Calculated properties

DFT (r2SCAN) predicts that tetragonal Cr2YSi2C in P4/mmm, no. 123 has a Neel temperature of 357 K, a mean field temperature of 451 K, a Curie Weiss temperature of 293 K, a magnon bandwidth of 280 meV, a fastest magnon speed of 34 km/s and a slowest magnon speed of 23 km/s.
DFT (r2SCAN) gives NiAu2 in I4/mmm a quadrupole coupling size (Au) of 35.2 MHz and a highest NQR line (Au) of 17.7 MHz.
DFT (r2SCAN) gives ZrTi5 in Cmmm an electrons outside the atoms per formula unit of 0.33.
r2SCAN+rVV10 predicts that orthorhombic yttrium iridium telluride (Y4IrTe3) in Cmmm, no. 65 has a states at Fermi level with spin-orbit coupling of 0.42 per eV per atom.
r2SCAN+rVV10 gives the 193Ir Mössbauer spectrum of monoclinic BaSr2Ir intermetallic in Cm, no. 8 a quadrupole splitting (Ir) of -0.80 mm/s, a field gradient Vzz (Ir) of -5.11 ×10²¹ V/m² and a field gradient's asymmetry (Ir) of 0.34.
r2SCAN+SOC predicts that tetragonal NiPd4Cu4 intermetallic in I4/mmm, no. 139 has a magnetic anisotropy constant of -0.14 MJ/m³ and a magnetic anisotropy energy of -0.10 meV per magnetic atom.
DFT (r2SCAN) gives the 193Ir Mössbauer spectrum of orthorhombic YIrZn2 intermetallic in Pnma, no. 62 a quadrupole splitting (Ir) of 5.46 mm/s, a field gradient Vzz (Ir) of 35.0 ×10²¹ V/m² and a field gradient's asymmetry (Ir) of 0.26.
r2SCAN with HSE06's shift predicts that amorphous Ga30As5S65 has a calculated Tauc gap of 2.428 eV.
DFT (r2SCAN) gives CuSeO4 in P-1 (at 300 K) a frequency below which heat is carried (90%) of 191 cm-1.
r2SCAN+SOC gives monoclinic lithium vanadium oxide (LiVO2) in C2/m, no. 12 an orbital moments (spins along [1 0 0.53], V) of -0.031 μB.
DFT (r2SCAN) predicts that the 197Au Mössbauer spectrum of Y2Ni4AuAs3 in P-4m2 has a quadrupole splitting (Au) of -0.60 mm/s, a field gradient Vzz (Au) of -5.62 ×10²¹ V/m² and a field gradient's asymmetry (Au) of 0.00.
r2SCAN+rVV10 gives Na2Ir(OH)6 in P-1 a quadrupole coupling size (Ir) of 659 MHz and a highest NQR line (Ir) of 351 MHz.